{"formula": "Zr5FeBi2", "sg": "Pbam", "xc": "r2SCAN meta-GGA", "formation energy per atom [eV atom⁻¹]": -0.27}
{"formula": "CaPaV₂O₈", "sg": "I-4m2, #119", "xc": "r2SCAN meta-GGA", "formation energy per atom [eV atom⁻¹]": -3.15}
{"formula": "Cs₂K₃TlI₆", "sg": "C2/m, #12", "xc": "r2SCAN+rVV10", "formation energy per atom [eV atom⁻¹]": -1.54}
{"formula": "TlMnTc₂O₈", "sg": "C2/m, #12", "xc": "r2SCAN meta-GGA", "formation energy per atom [eV atom⁻¹]": -1.55}
{"formula": "Cr₅Te₂Se₆", "sg": "C2/m, #12", "xc": "r2SCAN meta-GGA", "formation energy per atom [eV atom⁻¹]": -0.71}
{"formula": "Rb2TmTe3O12", "sg": "R-3m", "xc": "r2SCAN meta-GGA", "formation energy per atom [eV atom⁻¹]": -1.63}
{"formula": "BaPtCuGa", "sg": "R3m, #160", "xc": "r2SCAN meta-GGA", "formation energy per atom [eV atom⁻¹]": -0.61}
{"formula": "Y₁₃In₂", "sg": "P-1, #2", "xc": "r2SCAN meta-GGA", "formation energy per atom [eV atom⁻¹]": -0.14}
{"formula": "InCrBr₄", "sg": "Cccm, #66", "xc": "r2SCAN+U+rVV10", "formation energy per atom [eV atom⁻¹]": -0.85}
{"formula": "Co2NiGe", "sg": "P4/mmm", "xc": "r2SCAN meta-GGA", "formation energy per atom [eV atom⁻¹]": -0.07}
{"formula": "Ti3Ta3N", "sg": "Fd-3m", "xc": "r2SCAN meta-GGA", "formation energy per atom [eV atom⁻¹]": -0.31}
{"formula": "Zn₂Ga₃", "sg": "P-3m1, #164", "xc": "r2SCAN meta-GGA", "formation energy per atom [eV atom⁻¹]": 0.12}
{"formula": "Na₅H₇S₄O₁₈", "sg": "P-1, #2", "xc": "r2SCAN meta-GGA", "formation energy per atom [eV atom⁻¹]": -1.59}
{"formula": "Ti₆CoPd₅", "sg": "C2/m, #12", "xc": "r2SCAN meta-GGA", "formation energy per atom [eV atom⁻¹]": -0.48}
{"formula": "CaYIr2Ga", "sg": "Imm2", "xc": "r2SCAN meta-GGA", "formation energy per atom [eV atom⁻¹]": -0.79}
{"formula": "Fr₂CuMoCl₆", "sg": "Fm-3m, #225", "xc": "r2SCAN+U+rVV10", "formation energy per atom [eV atom⁻¹]": -1.57}
{"formula": "La2Au4GaSi3", "sg": "P-4m2", "xc": "r2SCAN meta-GGA", "formation energy per atom [eV atom⁻¹]": -0.71}
{"formula": "Nb3Ru2Ir", "sg": "Cmmm", "xc": "r2SCAN meta-GGA", "formation energy per atom [eV atom⁻¹]": -0.31}
{"formula": "Ba2Zn4AlGe3", "sg": "P-4m2", "xc": "r2SCAN meta-GGA", "formation energy per atom [eV atom⁻¹]": -0.41}
{"formula": "K₃Ba₂NpSe₆", "sg": "C2/m, #12", "xc": "r2SCAN+rVV10", "formation energy per atom [eV atom⁻¹]": -1.76}
{"formula": "In₂SnBi", "sg": "Pmmn, #59", "xc": "r2SCAN+rVV10", "formation energy per atom [eV atom⁻¹]": 0.01}
{"formula": "Ba₂AgTaO₆", "sg": "Fm-3m, #225", "xc": "r2SCAN meta-GGA", "formation energy per atom [eV atom⁻¹]": -2.45}
{"formula": "PdRe2O8", "sg": "P-3", "xc": "r2SCAN+rVV10", "formation energy per atom [eV atom⁻¹]": -1.44}
{"formula": "Mg₃NiRh₂Sn₃", "sg": "P-62m, #189", "xc": "r2SCAN meta-GGA", "formation energy per atom [eV atom⁻¹]": -0.39}